{"compound": "Ba2SrSn3O9", "space_group": "Cmmm", "method": "r2SCAN", "electron band mass [m_0]": 0.20}
{"compound": "MgBi2TiO6", "space_group": "R3", "system": "biaxially strained by +1.6% in the (0001) plane, cell otherwise fixed", "method": "RPBE", "electron band mass [m_0]": 1.01}